DFT results

## Ba₂ZrVS₆ (Fm3̄m)
r2SCAN results
principal EFG component Vzz at the S site: 3.52 ×10²¹ V/m²
sulfur electric field gradient (EFG) asymmetry parameter: 0.32
magnitude of the S quadrupole coupling constant: 5.90 MHz
maximum sulfur nuclear quadrupole resonance (NQR) frequency: 3.00 MHz

## C₁₄H₁₆N₂O₃S (Pc)
r2SCAN+rVV10 shifted to the HSE06 gap results
η_max of an ideal 0.5 μm thick solar cell (direct transitions only): 1.7 %

## KEuIrH₆ (F4̄3m), 300 K
r2SCAN results
percentage contribution of four-phonon processes to the scattering of heat-carrying phonons: 29
coherence contribution to lattice thermal conductivity in percent: 1

## Sc2CrPd9 (P4/mmm)
r2SCAN + spin-orbit coupling results
m_orb(Cr) for M ∥ c: 0.004 μB
orbital contribution to the Cr magnetic moment with spins oriented along the a axis: -0.006 μB

## Zr₂VAg (P4/mmm)
r2SCAN results
Weiss temperature θW: 140 K

## CaAu4Sb (F-43m), 197Au Mössbauer spectrum
r2SCAN results
Au quadrupole splitting: -2.80 mm/s
principal EFG component Vzz at the Au site: -26.4 ×10²¹ V/m²
gold electric field gradient (EFG) asymmetry parameter: 0.00

## MoSi₂(001)/Sr₃GeO(010)
r2SCAN+rVV10 results
remark: this method failed a lab check: work of separation
work of separation: 1.72 J m-2

## single-layer BiOI/Au(100) interface
r2SCAN+rVV10 with HSE06 band edges results
remark: this method failed a lab check: a barrier's change between two contacts, against spectra
Schottky barrier Φn: -0.392 eV